DFT results

crystal	symmetry	system	method	remark	result
YAl3N4	Cm	Pb on Y's site, an ordered alloy, with the pure elements as reservoirs	r2SCAN with HSE06 band edges	not checked against measurements	E_form (E_F at midgap) 4.33 eV; lowest-formation-energy charge state at midgap 1 e
galena (lead sulfide)	-	chlorine-on-sulfur substitution (Cl_S), each chemical potential set to the energy per atom of the pure element	rev-vdW-DF2 with HSE06 band edges	not checked against measurements	E_form (E_F at midgap) -0.74 eV; lowest-formation-energy charge state at midgap 1 e
Al₇BN₈	Cm	interstitial iron (Feᵢ), ordered alloy, at the chemical-potential limit that minimizes the defect formation energy, μ_Fe = 0 eV referenced to the element	r2SCAN with HSE06 band edges	a lower state may be missing; not checked against measurements	E_form (E_F at midgap) 3.11 eV
ordered AlSb₀.₁₂₅As₀.₈₇₅	F4̄3m	tantalum-on-aluminum substitution (Ta_Al), ordered-alloy host, Wyckoff position 16e, coordinated by 4 As atoms (mean bond length 2.48 Å), elemental reservoirs	HSE	a hybrid suits this metal reservoir poorly; not checked against measurements	E_form (E_F at midgap) 2.70 eV; lowest-formation-energy charge state at midgap 0.00 e; defect formation energy at the valence band maximum (q = +2) 1.83 eV; defect formation energy at the valence band maximum (q = +1) 1.99 eV; defect formation energy at the valence band maximum (q = 0) 2.70 eV
ordered Mg₀.₅Zn₀.₅Se	P4̄m2	copper-on-magnesium substitution (Cu_Mg), ordered alloy, chemical potentials referenced to the elemental phases	HSE	not checked against measurements	E_form (E_F at midgap) 2.54 eV; lowest-formation-energy charge state at midgap -1 e; defect formation energy at the valence band maximum (q = +1) 2.87 eV; defect formation energy at the valence band maximum (q = 0) 2.92 eV; defect formation energy at the valence band maximum (q = -1) 4.01 eV
antiferroelectric lead zirconate	-	interstitial nitrogen (Nᵢ), each chemical potential set to the energy per atom of the pure element	HSE	a lower state may be missing; not checked against measurements	E_form (E_F at midgap) 3.30 eV; lowest-formation-energy charge state at midgap -1 e; defect formation energy at the valence band maximum (q = +3) -0.68 eV; defect formation energy at the valence band maximum (q = 0) 3.54 eV; defect formation energy at the valence band maximum (q = -1) 5.26 eV
rhombohedral Bi2Se3	R-3m	interstitial Ar, with the pure elements as reservoirs	HSE	a lower state may be missing; not checked against measurements	E_form (E_F at midgap) 2.34 eV; lowest-formation-energy charge state at midgap 0.00 e; defect formation energy at the valence band maximum (q = 0) 2.34 eV
YAG (YAG)	Ia3̄d	interstitial chromium (Crᵢ), each chemical potential set to the energy per atom of the pure element	r2SCAN with HSE06 band edges	a lower state may be missing; an unsure finite-size correction; not checked against measurements	E_form (E_F at midgap) 3.09 eV; lowest-formation-energy charge state at midgap 3 e